When a Ga atom (neighbours O at 1.83, 1.83, 1.86 and 1.88 Å; nearest metal Ga at 2.87 Å; 3.99 Å from the defect) at interstitial H (charge 0; as a hydroxyl; nearest metals Ga at 2.1 Å, Ga at 2.5 Å, Ga at 2.6 Å, Ga at 3.0 Å and Ga at 3.0 Å) in a-Ga2O3 is calculated with HSE06 on r2SCAN geometries (remark: not checked against measurements; a learned potential made the glass; it may ionize in a larger cell; this method's Ga and In couplings were 30 to 70% too small in two measured radicals; the isotropic part lacks core polarization; this form is never the stable one in HSE06), the isotropic ⁶⁹Ga hyperfine coupling is 81.0 MHz, the principal ⁶⁹Ga hyperfine value (smallest in size) is 79.0 MHz, the principal ⁶⁹Ga hyperfine value (middle in size) is 79.0 MHz and the principal ⁶⁹Ga hyperfine value (largest in size) is 85.0 MHz.

When a Ga atom (neighbours O at 1.85, 1.85 and 1.87 Å; nearest metal Zn at 3.07 Å; 1.76 Å from the defect) with the most spin in its sphere at an O vacancy (charge +1; the missing O was bonded to 1 Ga and 2 Zn; nearest metals Ga at 1.8 Å, Zn at 2.0 Å, Zn at 2.3 Å, Zn at 3.1 Å and Zn at 3.1 Å) in amorphous In-Ga-Zn oxide (In:Ga:Zn = 1:1:4) is calculated with r2SCAN (remark: not checked against measurements; a learned potential made the glass; this method's Ga and In couplings were 30 to 70% too small in two measured radicals; the isotropic part lacks core polarization; this form is never the stable one in HSE06), the isotropic ⁶⁹Ga hyperfine coupling is 1952 MHz, the principal ⁶⁹Ga hyperfine value (smallest in size) is 1883 MHz, the principal ⁶⁹Ga hyperfine value (middle in size) is 1885 MHz and the principal ⁶⁹Ga hyperfine value (largest in size) is 2088 MHz.

We ran r2SCAN on a Ga atom (neighbours O at 1.89, 1.93, 1.98 and 2.18 Å; nearest metal Ga at 2.68 Å; 5.16 Å from the defect) with the most spin in its sphere at an O vacancy holding one H (charge 0; as H on metal; the missing O was bonded to 2 Ga; nearest metals Ga at 1.8 Å, Ga at 2.5 Å, Zn at 2.7 Å, Ga at 2.8 Å and Zn at 3.0 Å) in amorphous In-Ga-Zn oxide (In:Ga:Zn = 1:4:1) (remark: not checked against measurements; a learned potential made the glass; this method's Ga and In couplings were 30 to 70% too small in two measured radicals; the isotropic part lacks core polarization; this form is never the stable one in HSE06) and found that its isotropic ⁶⁹Ga hyperfine coupling is 2707 MHz, its principal ⁶⁹Ga hyperfine value (smallest in size) is 2649 MHz, its principal ⁶⁹Ga hyperfine value (middle in size) is 2652 MHz and its principal ⁶⁹Ga hyperfine value (largest in size) is 2820 MHz.

We ran r2SCAN on a Ga atom (neighbours O at 1.86, 1.92, 1.92, 2.04 and 2.13 Å; nearest metal Ga at 3.01 Å; 4.83 Å from the defect) at an O vacancy holding two H (charge +1; as H2; the missing O was bonded to 3 Ga; nearest metals Ga at 1.7 Å, Ga at 2.6 Å, Ga at 2.8 Å, Ga at 2.9 Å and Ga at 3.4 Å) in amorphous Ga-Zn oxide (Ga:Zn = 5:1) (remark: not checked against measurements; a learned potential made the glass; this method's Ga and In couplings were 30 to 70% too small in two measured radicals; the isotropic part lacks core polarization; this form is never the stable one in HSE06) and found that its isotropic ⁶⁹Ga hyperfine coupling is 70.2 MHz, its principal ⁶⁹Ga hyperfine value (smallest in size) is 68.1 MHz, its principal ⁶⁹Ga hyperfine value (middle in size) is 68.4 MHz and its principal ⁶⁹Ga hyperfine value (largest in size) is 74.1 MHz.

We ran r2SCAN on a Ga atom (neighbours O at 1.84, 1.84 and 1.90 Å; nearest metal Zn at 3.03 Å; 1.73 Å from the defect) with the most spin in its sphere at an O vacancy (charge +1; the missing O was bonded to 1 Ga and 2 Zn; nearest metals Ga at 1.7 Å, Zn at 2.1 Å, Zn at 2.4 Å, Ga at 3.2 Å and Ga at 3.4 Å) in a-InGaZnO4 (remark: not checked against measurements; a learned potential made the glass; it may ionize in a larger cell; this method's Ga and In couplings were 30 to 70% too small in two measured radicals; the isotropic part lacks core polarization; this form is never the stable one in HSE06) and found that its isotropic ⁶⁹Ga hyperfine coupling is 2032 MHz, its principal ⁶⁹Ga hyperfine value (smallest in size) is 1970 MHz, its principal ⁶⁹Ga hyperfine value (middle in size) is 1971 MHz and its principal ⁶⁹Ga hyperfine value (largest in size) is 2156 MHz.

We ran r2SCAN on a Ga atom (neighbours O at 1.83, 1.84, 1.85 and 1.87 Å; nearest metal Ga at 3.04 Å; 4.5 Å from the defect) at an O vacancy (charge +1; the missing O was bonded to 2 In and 1 Ga; nearest metals In at 1.6 Å, In at 2.3 Å, Ga at 2.8 Å, Zn at 3.3 Å and Ga at 3.4 Å) in a-InGaZnO (In:Ga:Zn = 1:3:2) (remark: not checked against measurements; a learned potential made the glass; this method's Ga and In couplings were 30 to 70% too small in two measured radicals; the isotropic part lacks core polarization; this form is never the stable one in HSE06) and found that its isotropic ⁶⁹Ga hyperfine coupling is 53.1 MHz, its principal ⁶⁹Ga hyperfine value (smallest in size) is 50.7 MHz, its principal ⁶⁹Ga hyperfine value (middle in size) is 50.9 MHz and its principal ⁶⁹Ga hyperfine value (largest in size) is 57.6 MHz.

We ran LAK on r2SCAN geometries on a Ga atom (neighbours O at 1.88, 1.94, 2.11 and 2.12 Å; nearest metal Ga at 2.87 Å; 1.88 Å from the defect) with the most spin in its sphere at an O vacancy (charge +1; the missing O was bonded to 2 In and 1 Ga; nearest metals Ga at 1.9 Å, In at 2.7 Å, Ga at 3.0 Å, Ga at 3.2 Å and In at 3.2 Å) in amorphous ternary oxide containing indium and gallium in a mole ratio of 1 to 2 (remark: not checked against measurements; a learned potential made the glass; it may ionize in a larger cell; the isotropic part lacks core polarization; this form is never the stable one in HSE06) and found that its isotropic ⁶⁹Ga hyperfine coupling is 4059 MHz, its principal ⁶⁹Ga hyperfine value (smallest in size) is 3983 MHz, its principal ⁶⁹Ga hyperfine value (middle in size) is 3990 MHz and its principal ⁶⁹Ga hyperfine value (largest in size) is 4205 MHz.

When a Ga atom (neighbours O at 1.85, 1.88 and 1.91 Å; nearest metal Ga at 3.00 Å; 2.28 Å from the defect) with the most spin in its sphere at an O vacancy holding one H (charge 0; as H on metal; the missing O was bonded to 1 In, 1 Ga and 1 Zn; nearest metals In at 1.9 Å, Zn at 2.1 Å, Ga at 2.3 Å, In at 3.3 Å and In at 3.4 Å) in amorphous In-Ga-Zn oxide (In:Ga:Zn = 2:3:1) is calculated with r2SCAN (remark: not checked against measurements; a learned potential made the glass; it may ionize in a larger cell; this method's Ga and In couplings were 30 to 70% too small in two measured radicals; the isotropic part lacks core polarization; this form is never the stable one in HSE06), the isotropic ⁶⁹Ga hyperfine coupling is 3378 MHz, the principal ⁶⁹Ga hyperfine value (smallest in size) is 3298 MHz, the principal ⁶⁹Ga hyperfine value (middle in size) is 3299 MHz and the principal ⁶⁹Ga hyperfine value (largest in size) is 3537 MHz.

We ran HSE06 on r2SCAN geometries on a Ga atom (neighbours O at 1.82, 1.86 and 1.94 Å; nearest metal Zn at 2.96 Å; 1.9 Å from the defect) with the most spin in its sphere at an O vacancy (charge +1; the missing O was bonded to 2 Ga and 1 Zn; nearest metals Ga at 1.9 Å, Zn at 2.0 Å, Ga at 2.2 Å, Ga at 3.2 Å and Ga at 3.5 Å) in amorphous ternary oxide containing gallium and zinc in a mole ratio of 2 to 1 (remark: not checked against measurements; a learned potential made the glass; this method's Ga and In couplings were 30 to 70% too small in two measured radicals; the isotropic part lacks core polarization; this form is never the stable one in HSE06) and found that its isotropic ⁶⁹Ga hyperfine coupling is 2806 MHz, its principal ⁶⁹Ga hyperfine value (smallest in size) is 2725 MHz, its principal ⁶⁹Ga hyperfine value (middle in size) is 2727 MHz and its principal ⁶⁹Ga hyperfine value (largest in size) is 2966 MHz.

When a Ga atom (neighbours O at 1.83, 1.84, 1.87 and 1.91 Å; nearest metal Ga at 3.07 Å; 4.69 Å from the defect) at an O vacancy (charge +1; the missing O was bonded to 3 Ga; nearest metals Ga at 1.7 Å, Ga at 1.9 Å, Ga at 2.3 Å, In at 3.5 Å and Ga at 3.7 Å) in amorphous ternary oxide containing indium and gallium in a mole ratio of 1 to 5 is calculated with HSE06 on r2SCAN geometries (remark: not checked against measurements; a learned potential made the glass; this method's Ga and In couplings were 30 to 70% too small in two measured radicals; the isotropic part lacks core polarization; this form is never the stable one in HSE06), the isotropic ⁶⁹Ga hyperfine coupling is 28.8 MHz, the principal ⁶⁹Ga hyperfine value (smallest in size) is 27.3 MHz, the principal ⁶⁹Ga hyperfine value (middle in size) is 27.6 MHz and the principal ⁶⁹Ga hyperfine value (largest in size) is 31.5 MHz.

When a Ga atom (neighbours O at 1.84, 1.85, 1.86 and 1.87 Å; nearest metal Zn at 2.96 Å; 4.48 Å from the defect) at an O vacancy holding two H (charge +1; as one H on metal and a hydroxyl; the missing O was bonded to 2 In and 1 Ga; nearest metals Ga at 1.9 Å, In at 2.4 Å, In at 2.5 Å, Zn at 3.2 Å and Zn at 3.7 Å) in a-InGaZnO (In:Ga:Zn = 5:1:6) is calculated with HSE06 on r2SCAN geometries (remark: not checked against measurements; a learned potential made the glass; this method's Ga and In couplings were 30 to 70% too small in two measured radicals; the isotropic part lacks core polarization; this form is never the stable one in HSE06), the isotropic ⁶⁹Ga hyperfine coupling is 73.4 MHz, the principal ⁶⁹Ga hyperfine value (smallest in size) is 69.8 MHz, the principal ⁶⁹Ga hyperfine value (middle in size) is 70.2 MHz and the principal ⁶⁹Ga hyperfine value (largest in size) is 80.1 MHz.

When the metal with the most spin at an O vacancy holding one H (charge 0; with one electron trapped on metals) in a-InGaZnO (In:Ga:Zn = 1:3:6) is calculated with HSE06 on r2SCAN geometries (remark: not checked against measurements; a learned potential made the glass; this method's Ga and In couplings were 30 to 70% too small in two measured radicals; the isotropic part lacks core polarization; such forms are almost never the stable ones; some sites may ionize in a larger cell), the isotropic ⁶⁹Ga hyperfine coupling (mean over 9 sites where that is Ga) is 1858 MHz, the isotropic ⁶⁹Ga hyperfine coupling (lowest of 9 sites where that is Ga) is 1046 MHz, the isotropic ⁶⁹Ga hyperfine coupling (highest of 9 sites where that is Ga) is 2693 MHz and the scatter (1σ) of the isotropic ⁶⁹Ga hyperfine coupling (over 9 sites where that is Ga) is 692 MHz.

We ran HSE06 on r2SCAN geometries on a Ga atom (neighbours O at 1.78, 1.84, 1.85 and 1.87 Å; nearest metal Zn at 2.70 Å; 2.51 Å from the defect) at interstitial H (charge 0; as H on metal; nearest metals Zn at 1.8 Å, Zn at 2.3 Å, Zn at 2.3 Å, Ga at 2.3 Å and Ga at 2.5 Å) in a-InGaZnO (In:Ga:Zn = 4:1:1) (remark: a learned potential made the glass; the structure isn't a minimum in HSE06; this method's Ga and In couplings were 30 to 70% too small in two measured radicals; the isotropic part lacks core polarization; this form is never the stable one in HSE06) and found that its isotropic ⁶⁹Ga hyperfine coupling is -36.9 MHz, its principal ⁶⁹Ga hyperfine value (smallest in size) is -36.0 MHz, its principal ⁶⁹Ga hyperfine value (middle in size) is -36.4 MHz and its principal ⁶⁹Ga hyperfine value (largest in size) is -38.3 MHz.

We ran LAK on r2SCAN geometries on a Ga atom (neighbours O at 1.81, 1.84, 1.87 and 1.89 Å; nearest metal Zn at 2.84 Å; 4.74 Å from the defect) at an O vacancy (charge +1; the missing O was bonded to 1 Ga and 2 Zn; nearest metals Zn at 1.5 Å, Zn at 1.8 Å, Ga at 2.9 Å, Zn at 3.0 Å and Zn at 3.5 Å) in amorphous ternary oxide containing gallium and zinc in a mole ratio of 1 to 5 (remark: not checked against measurements; a learned potential made the glass; it may ionize in a larger cell; the isotropic part lacks core polarization; this form is never the stable one in HSE06) and found that its isotropic ⁶⁹Ga hyperfine coupling is 67.7 MHz, its principal ⁶⁹Ga hyperfine value (smallest in size) is 65.3 MHz, its principal ⁶⁹Ga hyperfine value (middle in size) is 65.4 MHz and its principal ⁶⁹Ga hyperfine value (largest in size) is 72.5 MHz.

We ran LAK on r2SCAN geometries on a Ga atom (neighbours O at 1.87, 1.88, 1.90 and 1.91 Å; nearest metal In at 3.14 Å; 4.4 Å from the defect) at an O vacancy (charge +1; the missing O was bonded to 4 In; nearest metals In at 2.1 Å, In at 2.2 Å, In at 2.3 Å, In at 2.7 Å and Ga at 3.6 Å) in amorphous ternary oxide containing indium and gallium in a mole ratio of 2 to 1 (remark: not checked against measurements; a learned potential made the glass; the isotropic part lacks core polarization; this form is never the stable one in HSE06) and found that its isotropic ⁶⁹Ga hyperfine coupling is 55.5 MHz, its principal ⁶⁹Ga hyperfine value (smallest in size) is 52.8 MHz, its principal ⁶⁹Ga hyperfine value (middle in size) is 53.2 MHz and its principal ⁶⁹Ga hyperfine value (largest in size) is 60.6 MHz.

When a Ga atom (neighbours O at 1.87, 1.91, 1.92, 2.01 and 2.06 Å; nearest metal Ga at 3.11 Å; 3.82 Å from the defect) at interstitial H (charge 0; as H on metal; nearest metals Zn at 1.8 Å, Ga at 2.6 Å, Ga at 2.7 Å, Ga at 2.8 Å and Ga at 2.9 Å) in amorphous Ga-Zn oxide (Ga:Zn = 1:1) is calculated with LAK on r2SCAN geometries (remark: a learned potential made the glass; the isotropic part lacks core polarization; this form is never the stable one in HSE06), the isotropic ⁶⁹Ga hyperfine coupling is -18.2 MHz, the principal ⁶⁹Ga hyperfine value (smallest in size) is -17.2 MHz, the principal ⁶⁹Ga hyperfine value (middle in size) is -18.7 MHz and the principal ⁶⁹Ga hyperfine value (largest in size) is -18.7 MHz.

When the metal with the most spin at an O vacancy holding one H (charge 0; with one electron trapped on metals) in amorphous ternary oxide containing gallium and zinc in a mole ratio of 1 to 2 is calculated with LAK on r2SCAN geometries (remark: not checked against measurements; a learned potential made the glass; the isotropic part lacks core polarization; such forms are almost never the stable ones; some sites may ionize in a larger cell), the isotropic ⁶⁹Ga hyperfine coupling (mean over 8 sites where that is Ga) is 2151 MHz, the isotropic ⁶⁹Ga hyperfine coupling (lowest of 8 sites where that is Ga) is 1093 MHz, the isotropic ⁶⁹Ga hyperfine coupling (highest of 8 sites where that is Ga) is 3280 MHz and the scatter (1σ) of the isotropic ⁶⁹Ga hyperfine coupling (over 8 sites where that is Ga) is 766 MHz.

When a Ga atom (neighbours O at 1.84, 1.87 and 1.91 Å; nearest metal Ga at 3.04 Å; 1.8 Å from the defect) with the most spin in its sphere at an O vacancy (charge +1; the missing O was bonded to 1 In, 2 Ga and 1 Zn; nearest metals Ga at 1.8 Å, In at 1.9 Å, Ga at 2.5 Å, Zn at 2.6 Å and Ga at 3.8 Å) in a-InGaZnO (In:Ga:Zn = 1:2:1) is calculated with LAK on r2SCAN geometries (remark: not checked against measurements; a learned potential made the glass; the isotropic part lacks core polarization; this form is never the stable one in HSE06), the isotropic ⁶⁹Ga hyperfine coupling is 1559 MHz, the principal ⁶⁹Ga hyperfine value (smallest in size) is 1497 MHz, the principal ⁶⁹Ga hyperfine value (middle in size) is 1501 MHz and the principal ⁶⁹Ga hyperfine value (largest in size) is 1680 MHz.

When a Ga atom (neighbours O at 1.84, 1.85, 1.85 and 1.89 Å; nearest metal Ga at 3.14 Å; 2.69 Å from the defect) at interstitial H (charge 0; as H on metal; nearest metals Zn at 1.7 Å, Zn at 2.3 Å, In at 2.7 Å, Ga at 2.7 Å and Zn at 3.0 Å) in a-InGaZnO (In:Ga:Zn = 1:1:2) is calculated with r2SCAN (remark: a learned potential made the glass; this method's Ga and In couplings were 30 to 70% too small in two measured radicals; the isotropic part lacks core polarization; this form is never the stable one in HSE06), the isotropic ⁶⁹Ga hyperfine coupling is -25.7 MHz, the principal ⁶⁹Ga hyperfine value (smallest in size) is -25.1 MHz, the principal ⁶⁹Ga hyperfine value (middle in size) is -25.8 MHz and the principal ⁶⁹Ga hyperfine value (largest in size) is -26.0 MHz.

When a Ga atom (neighbours O at 1.81, 1.81 and 1.89 Å; nearest metal Zn at 3.01 Å; 1.77 Å from the defect) with the most spin in its sphere at an O vacancy (charge +1; the missing O was bonded to 1 In, 1 Ga and 1 Zn; nearest metals Ga at 1.8 Å, Zn at 1.9 Å, In at 2.4 Å, Zn at 3.3 Å and Zn at 3.4 Å) in a-InGaZnO (In:Ga:Zn = 2:1:2) is calculated with r2SCAN (remark: not checked against measurements; a learned potential made the glass; this method's Ga and In couplings were 30 to 70% too small in two measured radicals; the isotropic part lacks core polarization; this form is never the stable one in HSE06), the isotropic ⁶⁹Ga hyperfine coupling is 721 MHz, the principal ⁶⁹Ga hyperfine value (smallest in size) is 669 MHz, the principal ⁶⁹Ga hyperfine value (middle in size) is 674 MHz and the principal ⁶⁹Ga hyperfine value (largest in size) is 819 MHz.

We ran r2SCAN on a Ga atom (neighbours O at 1.83, 1.83 and 1.86 Å; nearest metal Ga at 3.09 Å; 1.72 Å from the defect) at an O vacancy (charge +1; the missing O was bonded to 1 In and 2 Ga; nearest metals Ga at 1.7 Å, In at 1.9 Å, Ga at 2.6 Å, Ga at 3.3 Å and In at 3.4 Å) in amorphous ternary oxide containing indium and gallium in a mole ratio of 1 to 1 (remark: not checked against measurements; a learned potential made the glass; this method's Ga and In couplings were 30 to 70% too small in two measured radicals; the isotropic part lacks core polarization; this form is never the stable one in HSE06) and found that its isotropic ⁶⁹Ga hyperfine coupling is 801 MHz, its principal ⁶⁹Ga hyperfine value (smallest in size) is 747 MHz, its principal ⁶⁹Ga hyperfine value (middle in size) is 749 MHz and its principal ⁶⁹Ga hyperfine value (largest in size) is 906 MHz.